Calculated properties

reaction MoCp(CO)2(NO)* → MoCp(CO)2* + NO* on Mo(110) precovered with 9.1 CO per nm², 1.75 nm² surface supercell by harmonic transition-state theory on r2SCAN+rVV10//rev-vdW-DF2 (remark: the same calculation in rev-vdW-DF2 missed its lab check on clean surfaces' barriers; the barrier may be too high, as the path starts above the reactants' lowest state; the saddle has no imaginary mode on a rigid slab; a lower path, on which other bonds change too, may exist; any barrier to entering the layer is left out; may be too fast, as any rise to the separated fragments isn't counted) => log10 γ (reaction probability per gas-phase collision with the surface, no blocking by the layer, 300 °C) 0.0